Calculations on Pb2HfTiO6 (space group R3m) with MS2 (remark: doubtful: it includes the strain energy of another functional's geometry) yield an energy relative to the Imm2 structure of -0.74 meV/atom. With PBE, we obtain for hexagonal CSi (space group P6_3/mmc) (remark: doubtful) an energy relative to the Imm2 structure of 184.0 meV/atom.